First-principles data

Sn<sub>2</sub>PtS<sub>6</sub> in P-3m1 by r2SCAN+D3(BJ) => hole effective mass (harmonic mean over directions) 2.386 m0, arithmetic mean of the Voigt and Reuss shear moduli 26.42 GPa, VRH-averaged elastic modulus E 65.32 GPa, elastic stiffness c11 160.0 GPa, elastic stiffness c12 43.06 GPa
VSn<sub>2</sub>O<sub>6</sub> in P4<sub>2</sub>/mnm by r2SCAN (remark: not the ground state; doubtful) => hole effective mass (harmonic mean over directions) 3.484 m0
SiO<sub>2</sub> (silicon(IV) oxide) in Cc, -0.75% equibiaxial strain in (001) by SCAN+rVV10 (remark: doubtful) => hole effective mass (harmonic mean over directions) 2.378 m0
Cs<sub>2</sub>PtBi<sub>2</sub> in Cmcm, at the lattice parameters of Cs<sub>2</sub>PtSb<sub>2</sub> by r2SCAN (remark: doubtful) => hole effective mass (harmonic mean over directions) 1.237 m0